* the fifth transition state in the aqueous cleavage of the Ge-N bond of GeF3-NHGe(OH)3 (a cluster model of the oxidised surface of a nitride of Ge) by H3PO4, 3 further explicit waters, etchant at 1 mol/L, associative path; at this point: Ge-N breaks: ωB97M-V/SMD//B3LYP-D4 Wiberg bond index of the Ge–N bond to the leaving group 0.05, intrinsic atomic orbital partial charge on the central germanium atom 1.86 e, IAO charge on the leaving N -0.95 e
* zinc-blende ZnS, sulfur divacancy (VS–VS), charge 0, atom: Zn with 3 S at 2.26 to 2.27 Å, 2.7 Å from the defect: HSE06 ΔSCF on r2SCAN geometries (remark: such values missed their lab check, which had only other elements) ΔBE(Zn 2p) vs. defect-free bulk 0.59 eV
* bimolecular gas-phase abstraction step O + Al(C2H5)3 → Al(CH3CH)(C2H5)2 + OH: PW6B95-D3(BJ)//ωB97X-D3(BJ) reaction enthalpy ΔHr (298 K) -44.6 kJ mol⁻¹
* CH3CH2OH* → CH3CH2O* + H* on Mo(110) already carrying 4.5 × 10¹⁴ N(CH3)2/cm², 1.12 nm² surface supercell: rev-vdW-DF2 (remark: the layer rearranges into a higher form than its reference, and a lower one may exist) O-H bond length in the transition state (breaking bond) 1.27 Å, absolute value of the transition-state imaginary frequency, frozen slab 1276 cm-1, net charge on the adsorbate at the saddle point (Bader partitioning) -0.47 e, zero-point energy correction to the forward activation energy -0.17 eV
* the reaction CH2CCCCH* → CH2CCC* + CH* on Co/Si-terminated CoSi2(110): harmonic transition-state theory on r2SCAN+rVV10//rev-vdW-DF2 (remark: the same calculation in rev-vdW-DF2 missed its lab check on barriers; the surface itself rearranges) log₁₀ of the forward rate constant kf (s⁻¹) at 200 °C -0.7, log₁₀ of the forward rate constant kf (s⁻¹) at 300 °C 1.8, log₁₀ of the forward rate constant kf (s⁻¹) at 400 °C 3.6, log10 of the backward rate constant in site⁻¹ s⁻¹ at 300 °C and unit coverages 1.4
* monoclinic hafnium oxide (space group No. 14), H-Sc pair (H_{i}–Sc_{Hf}), charge -1, spin 1/2, about C1 symmetry, nucleus: Hf with 7 O at 2.09 to 2.24 Å and 1 H at 2.35 Å, with the most spin: PBEsol on HSE06 geometries (remark: hardly checked against measurements for such a metal; this charge is never the stable one; the orbital term is left out, and may be large; the isotropic part lacks core polarization) isotropic hyperfine coupling constant of ¹⁷⁷Hf -9.39 MHz, ¹⁷⁷Hf anisotropic hyperfine parameter b (A∥ = a + 2b) 5.10 MHz
* zircon (ZrSiO4), N-on-O substitution (NO), spin state with total moment 1 μB for defect charge +2 and 0 μB for defect charge +1, metastable form of the defect at charge +2: r2SCAN (remark: one charge is never the lowest (negative U); the same atoms are lower as another defect; the spin is unsure; such values missed their lab check) effective phonon energy ħΩ in charge state +2, along the +2/+1 configuration coordinate 44 meV, energy released on relaxing charge state +1 from the equilibrium geometry of charge state +2 to its own 1.27 eV, SHR in charge state +1, from the geometry of charge state +2 23, effective phonon energy ħΩ in charge state +1, along the +2/+1 configuration coordinate 49 meV, FWHM at 0 K of the luminescence from electron capture by a centre of charge +2 0.65 eV
* diamond (carbon), substitutional Co (CoC), charge -2, spin 3/2, about Td symmetry, nucleus: C with 4 C at 1.52 to 1.54 Å, 5.06 Å from the atom with the most spin, mean of 12 alike: HSE06 ¹³C hyperfine tensor eigenvalue with the smallest absolute value 0.47 MHz, principal ¹³C hyperfine coupling constant of intermediate magnitude 0.56 MHz, ¹³C hyperfine tensor eigenvalue with the largest absolute value 1.20 MHz, part of the ¹³C hyperfine constant a_iso due to core-electron spin polarization -0.12 MHz
* bare β-Ga2O3(010), reacted SiF4 (split into F3Si (on Ga and O) and F (on Ga)), coverage 0.73 per nm²: r2SCAN on r2SCAN+rVV10 geometries (remark: the surface is metastable, as it has a lower form; other products may be lower) adsorbate-induced vacuum level shift relative to the adsorbate-free surface 0.08 eV
* α-cristobalite SiO2(101) with 4.9 single silanols per nm², band of the Si-H stretch of SiH2 bonded to N and O (2 modes per cell) at the reacting site after the step O-SiMe3* + SiH2(NEt2)2 → O-SiH2(NEt2)* + SiMe3(NEt2) (earlier: SiMe3(NMe2) binds at O-H and loses NMe2 as HNMe2), 1.6 nm² cell: PBEsol (remark: such values missed their lab check in r2SCAN+rVV10; the product may have lower forms) intensity-weighted harmonic frequency ΣI_iω_i/ΣI_i 2158 cm-1
* cubic Y2O3 (space group Ia-3), N on O's site next to a vacancy of Y, charge +2, on the Y site with 6 O at 2.25 to 2.33 Å: r2SCAN (remark: such values missed their lab check) O 1s XPS binding energy shift from the pristine host (initial-state approximation, one atom 2.0 Å away from the defect center) 4.61 eV, O 1s XPS binding energy shift from the pristine host (initial-state approximation, one atom 2.1 Å away from the defect center) 4.61 eV, ΔEB(O 1s) relative to the perfect crystal (initial state, mean of 2 atoms 2.7 Å from the defect centre) 0.03 eV, O 1s XPS binding energy shift from the pristine host (initial-state approximation, one atom 3.3 Å away from the defect center) 0.85 eV, O 1s XPS binding energy shift from the pristine host (initial-state approximation, one atom 3.4 Å away from the defect center) -0.48 eV, O 1s XPS binding energy shift from the pristine host (initial-state approximation, one atom 3.6 Å away from the defect center) 0.75 eV
* RuO2 (space group P42/mnm), N migration by the interstitial mechanism, at rest N takes a site of O and pushes that atom out, under 1 bar each of NH3 and H2, as if the solution stayed dilute and no compound formed: RPBE + harmonic transition-state theory on rescaled r2SCAN geometries and vibrations (remark: not checked against measurements; run without spin, though r2SCAN would give the crystal moments) log10 P (permeability in atoms/m/s, T = 100 °C) -56.1, log10 P (permeability in atoms/m/s, T = 400 °C) -20.3, log10 P (permeability in atoms/m/s, T = 800 °C) -3.5
* reaction Ru(hfac)2(CO)2* → Ru(hfac)2(CO)* + CO* on Ru(0001) precovered with 5.0 H per nm², 1.59 nm² cell, hfac: hexafluoroacetylacetonate: rev-vdW-DF2 (remark: this method missed its lab check on clean surfaces' barriers; the search may have missed a lower arrangement of the layer) forward barrier Ea,fwd, referenced to the adsorbed reactant 0.24 eV, ETS(covered) − ETS(clean), both relative to the gas phase 0.17 eV
* wurtzite GaN with Be on 25% of the cation sites and Zr on 25% of the cation sites, stress-free, one quasi-random Ga24Be12Zr12N48 cell, single domain: HSE06 (remark: not checked against measurements) stiffness matrix element C11 247 GPa, stiffness matrix element C12 121 GPa, stiffness matrix element C13 110 GPa, stiffness matrix element C33 252 GPa, stiffness matrix element C44 87 GPa
* amorphous InGaZnO4 with 6.9 OH/nm², band of the O-H stretch of OH bonded to Ga and W (one mode per cell) at the reacting site after the step O-WF5* + H2O → O-WF4(OH)* + HF (earlier: WF6 binds at O-H and loses F as HF), 1.2 nm² supercell: PBEsol (remark: not checked against measurements; one small patch, and a learned potential made the glass; the product may have lower forms; rough, from few k-points) IR intensity per cell summed over both in-plane directions 16 km/mol
* all-amorphous HfO2-on-SiO2 stack, interstitial O (charge +1; spin moment 1 μB; 0.6 Å into the amorphous HfO2 from the interface; nearest its centre are O at 0.0 Å, O at 1.3 Å and Hf at 2.4 Å) in a stack: PBEsol on HSE06 geometries (remark: atoms' shifts narrowly missed their lab check; one small model of the interface; a lower structure may be missing) defect-induced O 1s core-level binding energy shift (initial-state approximation, single atom at 2.8 Å from the defect centre, higher-valued of 2 groups there) 1.08 eV, defect-induced Si 2p core-level binding-energy shift without final-state effects, for an individual atom 2.8 Å from the defect centre 0.62 eV, defect-induced O 1s core-level binding-energy shift without final-state effects, for an individual atom 2.9 Å from the defect centre 0.26 eV, defect-induced O 1s core-level binding-energy shift without final-state effects, for an individual atom 3.1 Å from the defect centre 0.28 eV, defect-induced Hf 4f core-level binding-energy shift without final-state effects, for an individual atom 3.2 Å from the defect centre 0.14 eV, defect-induced O 1s core-level binding-energy shift without final-state effects, for an individual atom 3.2 Å from the defect centre 0.12 eV
* reaction Rh(EtCp)(cod)* → Rh(cyclo[CH2CH2CHCHCH2CHCHCH])(EtCp)* + H* on Rh(111) precovered with 5.7 NH per nm², 1.57 nm² cell, cod: 1,5-cyclooctadiene: optB88-vdW//rev-vdW-DF2 (remark: the same calculation in rev-vdW-DF2 missed its lab check on clean surfaces' barriers; it binds differently on the clean surface) ETS(covered) − ETS(clean), both relative to the gas phase 0.97 eV
* gaseous BH2Br, name: bromoborane: binary-encounter-Bethe (BEB) theory on G0W0 levels//ωB97X-D3(BJ) (remark: not checked against measurements) electron-impact TICS at 100 eV 6.47 Å², electron-impact TICS at 200 eV 4.85 Å², electron-impact TICS at 500 eV 2.72 Å², electron-impact TICS at 1000 eV 1.62 Å²
* thermal NiCp2/O2/NH3 ALD of Ni on Ni(111), doses: 10 Pa for 2 s then 100 Pa for 10 s then 100 Pa for 10 s, with 5 s purges: a mean-field microkinetic model on rev-vdW-DF2 (worse than guessing on published processes) (remark: this model missed its lab check; may miss an oxide, with no Hubbard U; the model has no sink for the precursor's carbon, so any that stays limits growth; saturation is unsure, as dense layers rebuild the surface; no growth of Ni, with solid C favoured; that may be false, as this functional puts deposition too far uphill; a gap in growth may be false, as a full layer can jam in the model) net Ni atom uptake per ALD cycle at 100 °C 0.00 atoms/nm², net Ni atom uptake per ALD cycle at 200 °C 0.00 atoms/nm²
* Ir(100) surface carrying 13.6 adsorbed fluorine atoms per nm², with no termination before adsorption, removal of one surface atom as IrF6(g), surface unit cell of 1.18 nm²: RPBE//r2SCAN+rVV10 (remark: not checked against measurements; an upper bound) removal energy of the most easily removed site found, with surface species providing any ligands 2.45 eV
* zinc-blende SiGe (space group F-43m), Ga on Si's site next to interstitial H, an ordered alloy, charge -1, spin 1/2, about Cs symmetry, nucleus: Ga with 4 Ge at 2.40 to 2.41 Å, part of the defect, 4.36 Å from the atom with the most spin: HSE06 (remark: this charge is never the stable one; probably depends on the cell's size; the isotropic part lacks core polarization) A_iso(⁶⁹Ga) -5.63 MHz, ⁶⁹Ga anisotropic hyperfine parameter b (A∥ = a + 2b) -0.54 MHz
* non-crystalline TiSi2O6, one triplet O2 molecule, at one cell's bottleneck, in a ring of 1 Ti, 7 Si and 8 O atoms, centred 1.69 Å from the nearest atom of the undisturbed glass, closest contact O to O 2.51 Å: r2SCAN+rVV10 (remark: not checked against measurements; a learned potential made the glass; the search can miss sites where the gas takes an electron or reacts) permeation barrier (highest point on the lowest-barrier path through the glass, relative to the free gas) 0.58 eV, ETS − E_min for diffusion (TS: highest point of the easiest path through the glass, min: lowest-energy site) 0.92 eV, zero-point contribution to the permeation barrier 0.05 eV
* Ti-substituted rutile GeO2 (P42/mnm) ([Ti] = 7.5×10²⁰ cm⁻³, 2.08% of Ge sites), without spin-orbit coupling, periodic arrangement of neutral dopant atoms, undoped bulk r2SCAN cell dimensions: LAK on r2SCAN geometries (remark: not checked against measurements) calculated mean energy of the in-gap impurity band above the valence band maximum 2.90 eV, calculated in-gap impurity band minimum (energy above the VBM) 2.90 eV, calculated high-energy edge of the impurity band in the forbidden gap, measured from the top of the valence band 2.90 eV, filling fraction of the dopant-induced band in the gap 0.0 %, Ti-projected weight of the in-gap impurity band 86 %, projection of the in-gap impurity band onto the atoms adjacent to Ti 2 %
* thermal atomic layer deposition of NiSi on NiSi(010) (Ni/Si-terminated, axes b < a < c), first dose Ni(CO)4, second dose Si2H6, doses: 10 Pa for 2 s then 100 Pa for 10 s, with 5 s purges: a mean-field microkinetic model on optB88-vdW//rev-vdW-DF2 (worse than guessing on published processes) (remark: this model missed its lab check; growth from the precursor alone may be false; the model has no sink for the precursor's carbon, so any that stays limits growth; saturation is unsure, as dense layers rebuild the surface; unlimited, CVD-like growth from an endless supply of gas, off the film's composition, with solid C favoured) net Ni atom uptake per ALD cycle at 300 °C 1700 atoms/nm², net Si atom uptake per ALD cycle at 300 °C 3400 atoms/nm², net Ni atom uptake per ALD cycle at 400 °C 16000 atoms/nm², net Si atom uptake per ALD cycle at 400 °C 32000 atoms/nm²
* amorphous ternary oxide containing gallium and zinc in a mole ratio of 1 to 5, H atom (neighbours Zn at 1.77 Å (which has 4 O), Zn at 1.78 Å (4 O); nearest O at 2.58 and 2.59 Å) at interstitial H (charge -1; as H on metal; nearest metals Zn at 1.8 Å, Zn at 1.8 Å, Zn at 2.6 Å, Zn at 2.8 Å and Zn at 2.8 Å): HSE06 on r2SCAN geometries (remark: such values missed their lab check, which had only other elements; a learned potential made the glass; usually not the lowest form at this charge) ²H quadrupole coupling C_Q (eQV_zz/h) 0.055 MHz, η (EFG) 0.11
* bixbyite In2O3 (space group Ia-3), N on O's site, charge +3, C1 symmetry, local vibrational mode: the only one, mainly a stretch of O-N: r2SCAN (remark: its lab check passed, but had no case like this) wave number within the harmonic approximation 1356 cm-1, harmonic LVM frequency (defect nitrogen as ¹⁵N instead of ¹⁴N) 1332 cm-1, ω_harm (¹⁶O→¹⁸O, one O at 1.27 Å from defect N) 1321 cm-1
* interfacial diffusion of Mg along the N-terminated Cu(111)–TiN(111) coincidence boundary, 4:3 supercell match, relative rotation 30°, with the strain (-2.4% and -2.4%) applied to TiN: RPBE (remark: the same calculation in r2SCAN missed its lab check; an idealized interface) segregation energy from the energetically most favorable site in bulk copper (negative if exothermic) -1.25 eV
* BaF2(111), reaction Ba* + F* + H2(g) → BaH* + HF(g) at a top Ba atom (originally bonded to 7 F), surface unit cell of 1.48 nm²: ωB97M-V//r2SCAN+rVV10 (remark: not checked against measurements) reaction energy for uptake of the ligand 2.38 eV
* Ni2Si (dinickel silicide) (space group No. 62), In-on-Ni substitution (InNi), lowest-energy inequivalent site, rich limits bounded by the elemental phases or spontaneous vacancy formation, competing compounds not considered: r2SCAN (remark: not checked against measurements) In impurity formation energy in the Ni-rich limit, referenced to bulk In 3.02 eV, In impurity formation energy in the Si-rich limit, referenced to bulk In 2.23 eV
* gas-phase dissociative ionization e⁻ + Y(NH2)(NMe2)2 → Y(NMe2)2⁺ + NH2 + 2 e⁻: ωB97M-V//ωB97X-D3(BJ) (remark: not checked against measurements) thermodynamic threshold energy at 0 K 9.34 eV
* Cu(111) clean surface, reaction CoCp(CO)2 → Co(C5H5)(CO)* + CO* (dissociative adsorption), surface cell area 0.88 nm²: RPBE//r2SCAN+rVV10 (remark: r2SCAN+rVV10 missed its lab check on barriers; a structure isn't fully relaxed) energy barrier measured from the adsorbed state 0.32 eV, apparent barrier referenced to separated reactants 1.01 eV, Ea,rev 0.52 eV, effective energy barrier (largest climb from any state to any later state on the path) 1.01 eV
* Pd_Cu in CuAl2(001) (θ phase, Al-terminated, site depth 3.5 Å): BEEF-vdW on rescaled rev-vdW-DF2 geometries (remark: the same calculation in rev-vdW-DF2 missed its lab check on pure metals) E_sub (Pd replacing Cu, solid Pd and Cu as references) -1.12 eV